Within r²SCAN, an extra O atom in amorphous Ta50Si20N30 (mean over cells, at the highest saddle of the easiest endless path) (remark: a learned potential made the glass) is found to have a distance from O to the nearest host atom of 1.91 Å and a coordination number of O of 3.3.
Within r²SCAN, an additional O atom in a-TiN (mean over cells, at the most stable site) (remark: a most stable site has a host atom moved to another place, and a lower one may have been missed; a learned potential made the glass) is found to have a distance from O to the nearest host atom of 1.93 Å and a coordination number of O of 3.5.
Within r²SCAN, an extra O atom in amorphous WN (mean over cells, at the most stable site) (remark: a learned potential made the glass) is found to have a distance from O to the nearest host atom of 2.02 Å and a coordination number of O of 3.7.
an additional O atom in a-Ru$_{37}$Ta$_{37}$N$_{26}$ (mean over cells, at the highest saddle of the easiest endless path) was studied in r²SCAN (remark: a learned potential made the glass), where its distance from O to the nearest host atom equals 2.00 Å and its coordination number of O equals 3.7.
Within r²SCAN, an additional O atom in a-Ta$_{75}$Si$_{25}$ (mean over cells, at the most stable site) (remark: a learned potential made the glass) is found to have a distance from O to the nearest host atom of 2.10 Å and a coordination number of O of 5.3.
an additional O atom in a-Ru$_{50}$Ta$_{50}$ (mean over cells, at the highest saddle of the easiest endless path) was studied in r²SCAN (remark: a learned potential made the glass), where its distance from O to the nearest host atom equals 2.00 Å and its coordination number of O equals 3.3.
Within r²SCAN, an additional O atom in a-WSi$_{2}$ (mean over cells, at the most stable site) (remark: a learned potential made the glass) is found to have a distance from O to the nearest host atom of 1.71 Å and a coordination number of O of 3.
Within r²SCAN, an extra O atom in amorphous W2C (mean over cells, at the most stable site) (remark: a learned potential made the glass) is found to have a distance from O to the nearest host atom of 2.08 Å and a coordination number of O of 4.7.